DFT results

## CH3CH(CH3)O-precovered (3.6 nm⁻²), Al-terminated Al3Ti(110) with adsorbed CH3, slab area 1.4 × 10⁻¹⁴ cm² per cell
rev-vdW-DF2 results
minimum bond length from adsorbed-species carbon to surface aluminum: 2.03 Å
d(C–H) in the adsorbate: 1.10 Å

## CH3 adsorbed on Al-terminated γ-TiAl(110) precovered with 4.4 N(CH3)2 per nm², slab area 1.37 × 10⁻¹⁴ cm² per cell
rev-vdW-DF2 results
minimum bond length from adsorbed-species carbon to surface aluminum: 2.03 Å
longest C-H bond length in the adsorbate: 1.10 Å

## cyclo[CCCHCHCH] adsorbed on Al/Cu-terminated θ-CuAl2(101)
rev-vdW-DF2 results
minimum bond length from adsorbed-species carbon to surface aluminum: 1.98 Å
minimum bond length from adsorbed-species carbon to surface copper: 2.13 Å
longest C-C bond length in the adsorbate: 1.49 Å
longest C-H bond length in the adsorbate: 1.10 Å